Simulation summary

| compound | space group | system | functional | result |
|---|---|---|---|---|
| Zr3SeS5 | R3, No. 146 | +0.5% biaxial strain in the (0001) plane | LDA | atomic volume 22 Å³ per atom |
| BaSiF6 | R-3 | - | PET-MAD-S 1.6 (machine-learned potential) | bulk elastic modulus 28 GPa |